Simulation summary

BeZnTe₂ (#122) | GGA-PBEsol | lowest Γ-point phonon frequency excluding acoustic modes (imaginary reported as negative) 65.51 cm⁻¹ | relative permittivity εr (electronic contribution, averaged over directions) 8.253 | average κL at 300 K 16.85 W/(m K) | in-plane (⊥ c) lattice thermal conductivity at 300 K 17.15 W/(m K) | lattice contribution to the c-axis thermal conductivity at 300 K 16.25 W/(m K) | Tr(κL)/3 at 300 K with zero isotopic mass variance 17.77 W/(m K)
Ba₄N₂HCl (#166) | GGA-PBEsol | lowest Γ-point phonon frequency excluding acoustic modes (imaginary reported as negative) 22.29 cm⁻¹